Computed values

Cu(BF$_4$)F in C2/c by r2SCAN+U → calculated minimum direct energy gap 3.47 eV